Hf3Co2Cu3 in P31m, Ir substituting for Co, 1 in 6 | BEEF-vdW | density of states within about 0.4 eV of the Fermi level: 0.743 states/eV per atom
VCo$_{3}$Si$_{5}$ in I$\bar{4}$m2 | HSEsol+SOC | density of states within about 0.4 eV of the Fermi level: 0.261 states/eV per atom
Zr$_{5}$AlSb$_{3}$ in P6$_{3}$/mcm | DFT-LDA | density of states within about 0.4 eV of the Fermi level: 0.484 states/eV per atom
IrPd$_{3}$ in I4/mmm | GGA-PBEsol | density of states within about 0.4 eV of the Fermi level: 1.451 states/eV per atom
Hf2PSe2 in R-3m | optB88-vdW | density of states within about 0.4 eV of the Fermi level: 0.291 states/eV per atom
W$_{2}$Mo$_{2}$Co in P1 | GGA-PBEsol | density of states within about 0.4 eV of the Fermi level: 0.991 states/eV per atom | spin polarisation near the Fermi level: -11.71 % | largest spin moment on one atom: 1.248 μB
Zr$_{2}$AuAg in I4/mmm | GGA-PBEsol | density of states within about 0.4 eV of the Fermi level: 0.922 states/eV per atom
Y$_{5}$Ni$_{2}$Te in Fmmm, Te-site Br ($\mathrm{Br_{Te}}$), sublattice concentration 1/4 | r²SCAN | density of states within about 0.4 eV of the Fermi level: 0.870 states/eV per atom
PdNi$_{2}$Ge$_{2}$ in P1 | DFT-LDA | density of states within about 0.4 eV of the Fermi level: 0.433 states/eV per atom
Mg6CrNiO8 in P4/mmm, neutral O vacancy (next to 1 Cr, 4 Mg and 1 Ni), 32-atom cell | r²SCAN | density of states within about 0.4 eV of the Fermi level: 0.111 states/eV per atom | spin polarisation near the Fermi level: -28.61 % | net spin moment of the cell: 10.11 μB | largest spin moment on one atom: 3.164 μB
YAuAgAl in F$\bar{4}$3m, neutral Ag-on-Al antisite ($\mathrm{Ag_{Al}}$), cell size N$_{atoms}$ = 32 | r²SCAN | density of states within about 0.4 eV of the Fermi level: 0.397 states/eV per atom
MoRu$_{5}$ in Amm2 | GGA-PBEsol | density of states within about 0.4 eV of the Fermi level: 0.857 states/eV per atom
Cu2InSn in Pmc21 | GAM (remark: doubtful: it relaxed to a cell whose proportions differ from the given one's by over 8%) | density of states within about 0.4 eV of the Fermi level: 0.354 states/eV per atom
titanium monoselenide in P$\bar{6}$m2 | HSE | density of states within about 0.4 eV of the Fermi level: 0.168 states/eV per atom
Zr3RhGa5 in P31m, neutral Ga-on-Zr antisite, 27-atom cell | r2SCAN+SOC | density of states within about 0.4 eV of the Fermi level: 0.397 states/eV per atom
Mo3VS6Se2 in P-6m2, Sb substituting for Mo (site 2 of 2), 1 in 9 | rVV10 (remark: doubtful: the moment doesn't fit the electron count, so bands are partly filled on this k-mesh) | density of states within about 0.4 eV of the Fermi level: 0.212 states/eV per atom | spin polarisation near the Fermi level: -9.08 % | net spin moment of the cell: 2.886 μB | largest spin moment on one atom: 0.922 μB